Simulation summary

Rb3TaSe3Te (space group Cmc21) by DFT-r2SCAN → volume 38.4 Å³ per atom
trigonal Co₂Pt₇ (space group P3̄1m) by r2SCAN+SOC → magnetic moment 0.69 μB per atom
cubic Pt₃Si (space group Pm3̄m) by DFT-PBEsol → elastic constant C44 78.51 GPa, Poisson's ratio (Hill average) 0.377, longitudinal speed of sound in a polycrystal 4.486 km/s, transverse speed of sound in a polycrystal 1.991 km/s, elastic Debye temperature 274.8 K
tetragonal BaCuCrAs₂ (space group I4̄m2), parallel spin configuration by AM05 → magnetic moment 0.59 μB per atom
AgSnBi (space group P-43m) by DFT-HSE06 → calculated band gap 0.00 eV
hexagonal MnNi₇ (space group P6̄m2) by DFT (LDA) → density of states within about 0.2 eV of the Fermi level 1.609 states/eV per atom, spin polarisation near the Fermi level -43.75 %, largest spin moment on one atom 2.639 μB
BaSrAl4S8 (space group C222), -2% biaxial strain in the (100) plane by SG4 → energy relative to the unstrained cell 4.718 meV/atom, mean in-plane stress, positive in tension -1.589 GPa
orthorhombic MnSe₂ (space group Cmmm) by DFT-r2SCAN → density of states within about 0.2 eV of the Fermi level 0.581 states/eV per atom, largest spin moment on one atom 2.963 μB; vs observed: MnSe2 (pyrite, Pa-3): ordered moment 5 μB (for Mn)
trigonal TiV₅ (space group P3̄m1) by PET-OMat-S (machine-learned potential) → formation energy 0.05 eV per atom
Ti3NbCoAl5 (space group P4mm) by r2SCAN+rVV10 → density of states within about 0.2 eV of the Fermi level 0.683 states/eV per atom
monoclinic Ti₈MnWCo₂ (space group C2/m) by DFT-r2SCAN → shortest distance from Mn to its first shell of neighbours 2.543 Å, longest distance from Mn to its first shell of neighbours 2.586 Å
Y3Au2Ag3 (space group P-62m) by SevenNet-l3i5 (machine-learned potential) → bulk modulus 74 GPa
trigonal Al₆Se₅S (space group P3m1), at 1 GPa by TASK → calculated band gap 2.04 eV
orthorhombic MgY₂O₄ (space group Cmce) by DFT-r2SCAN → volume 12.2 Å³ per atom
trigonal CaMnTeSO₈ (space group P3m1) by DFT-r2SCAN → largest spin moment on one atom 4.537 μB
rhombohedral BaBiSeS (space group R3m) by WC → volume 29.7 Å³ per atom
tetragonal Cs₂CdTiO₄ (space group I4̄) by DFT (LDA) → electron effective mass 0.57 electron masses
hexagonal FeNiP (space group P6̄2m) by WC → magnetic moment 0.40 μB per atom
tetragonal Hf₈Ru₃Ni (space group P4/mmm) by DFT-r2SCAN → elastic constant C33 218.7 GPa, elastic constant C44 64.63 GPa, Poisson's ratio (Hill average) 0.297, longitudinal speed of sound in a polycrystal 4.255 km/s, transverse speed of sound in a polycrystal 2.284 km/s, elastic Debye temperature 288.2 K
trigonal Se (space group P3121), +4.5% shear strain between [11-20] and [0001] by r2SCAN+D3(BJ) (remark: doubtful: it relaxed to a cell whose proportions differ from the given one's by over 8%) → hole mass (harmonic mean over directions) 0.320 m_e, median energy of the optical transitions 3.386 eV, energy relative to the unstrained cell 3.754 meV/atom, shear stress 0.979 GPa; vs observed: unstrained Se (trigonal, P3121): hole mass 1.4 m_e (density-of-states)
In2GaTe2S (space group P4mm), at 1 GPa by r2SCAN+D3(BJ) → reflectance at 589 nm 32.66 %, refractive index at 589 nm 2.742, extinction coefficient at 589 nm 1.512, refractive index at 193 nm 1.224, extinction coefficient at 193 nm 2.140
orthorhombic ordered LaCo₂Mg₀.₅Zn₀.₅ (space group Amm2), with the lattice vectors of Sc₂Co₄MgZn by DFT-PBEsol → mean distance to the nearest neighbour 2.468 Å, mean distance from the La site to its 14 nearest neighbours 2.776 Å
rhombohedral SmAlH₆ (space group R3̄m) by DFT-PBEsol → magnetic moment 0.62 μB per atom
hexagonal TiMoS₄ (space group P6̄m2), biaxial ε_∥ = +2%, (0001) plane by rev-vdW-DF2 → density of states within about 0.2 eV of the Fermi level 0.360 states/eV per atom, energy relative to the unstrained cell 9.960 meV/atom, mean in-plane stress, positive in tension 4.419 GPa
rhombohedral GdCuO₂ (space group R3̄m) by DD-r2SCANH → magnetic moment 1.75 μB per atom
monoclinic SbTeSe₄ (space group P2/m) by DFT (LDA) → density of states within about 0.4 eV of the Fermi level 0.356 states/eV per atom
monoclinic Mn₃Au₁₁ (space group C2/m) by DFT-r2SCAN → calculated band gap 0.00 eV
tetragonal ordered NbCo₂Al₀.₅Ga₀.₅ (space group P4/mmm), ordering with P4/mmm symmetry, 67% of pairs unlike by PET-OMat-S (machine-learned potential) → volume 13.4 Å³ per atom
Ti2CoAl3 (space group P63/mmc) by optB86b-vdW+SOC → density of states within about 0.4 eV of the Fermi level 0.988 states/eV per atom, largest spin moment on one atom 0.474 μB, largest orbital moment on one atom, in size 0.021 μB
orthorhombic BaAl₂B₂O₇ (space group Cmcm) by DFT-r2SCAN → volume 11.9 Å³ per atom
orthorhombic Fe₃CoPt₄Ni₄ (space group Pmm2), [001], [100] shear strain component = +5.4% by DFT-PBEsol → mean distance to the nearest neighbour 2.502 Å, shortest distance from Pt to its first shell of neighbours 2.490 Å, longest distance from Pt to its first shell of neighbours 2.730 Å
monoclinic TiPt₂S₅Se (space group Cm) by HSE06+D3(BJ) → calculated smallest direct gap 1.371 eV